When a substitutional As impurity at the Se site in a sheet of tungsten sulfide selenide (14.3% As doping) is calculated with DFT (PBEsol), the height between the outermost atoms is 3.339 Å, the mean distance from the doped site to its 3 nearest neighbours is 2.555 Å and the change in area per atom is 0.236 %.
We ran r²SCAN+rVV10 on a two-dimensional structure of germanane (germanium monohydride) (space group P-3m1) (1L nanosheet) and found that its height between the outermost atoms is 3.815 Å and its lattice constant a is 3.997 Å.
When a substitutional In impurity at the Si site in a sheet of silicon ditelluride (8.33% In doping) is calculated with DFT (PBE), the height between the outermost atoms is 3.400 Å, the mean distance from the doped site to its 6 nearest neighbours is 2.941 Å and the change in area per atom is 1.038 %.
We ran DFT (PBEsol) on a substitutional Bi impurity at the Mo site in a sheet of molybdenum(IV) telluride (12.5% Bi doping) and found that its height between the outermost atoms is 4.362 Å, its mean distance from the doped site to its 8 nearest neighbours is 3.081 Å and its change in area per atom is 3.185 %.